SiO2 film on the Si(001) substrate in model 3, Si atom (bonded to 4 Si at 2.31 to 2.36 Å; 2.4 Å from the defect's centre; 4.8 Å into the Si from the interface) at a Si vacancy (charge +1; spin moment 1 μB; 3.4 Å into the Si from the interface) in a stack by PBEsol ΔSCF on HSE06 geometries (remark: atoms' shifts narrowly missed their lab check; one small model of the interface; atoms move off their sites; the defect has rebonded away from its first site; the frozen core made Si's shifts 12% too large in test molecules) -> initial-state part of the defect-induced Si 2p BE shift (same atom, with vs. without the defect) 0.21 eV, core-hole screening contribution to the Si 2p shift with respect to the same atom in the absence of the defect -0.04 eV